DFT results

- Co2MoZn (P4/mmm): DFT (r2SCAN) logarithmic volume derivative of the magnetic moment 1.63, K 166 GPa
- Mo4PdV5 (P4/mmm): DFT (r2SCAN) logarithmic volume derivative of the magnetic moment 4.25, K 218 GPa